| crystal | symmetry | case | method | remark | highest Γ-point phonon frequency [cm-1] |
|---|---|---|---|---|---|
| C | - | sheet, +2% uniaxial strain in its plane, at right angles to a shortest lattice vector, other dimensions held | GFN1-xTB (tight binding) | without LO-TO splitting | 1448 |
| ordered Hf0.6Zr0.4Se2 | P-3m1 | +1% equibiaxial strain in (0001), other strain components zero | PBE+D3(BJ) | without LO-TO splitting | 257 |
| ordered Cd0.5Zn0.5O | R3m | +1% equibiaxial strain in (11-20), other strain components zero | PBE+D4 | without LO-TO splitting | 516 |
| ordered PbZr0.5Ti0.5O3 | Pmm2 | - | DFT (PBE) | without LO-TO splitting | 729 |
| Ag2Bi2SO3 | Imm2 | - | PBE+D3(BJ) | without LO-TO splitting | 380 |
| Cs4HfSnI12 | R-3m | - | MACE-MPA-0 (machine-learned potential) | without LO-TO splitting | 163 |
| intermetallic Mn3Co4 | R-3m | - | PET-OMat-S (machine-learned potential) | without LO-TO splitting | 304 |
| sodium lanthanum ruthenium oxide NaLaRu2O6 | Amm2 | - | MACE-MPA-0 (machine-learned potential) | without LO-TO splitting | 609 |